Q: What does r2SCANh give for CaPb₇Zr₄Ti₄O₂₄ (Fmm2)?
A: The calculated Eg^SOC is 3.30 eV, the density is 7.52 g cm⁻³ and the energy above the convex hull of competing phases is 46 meV/atom.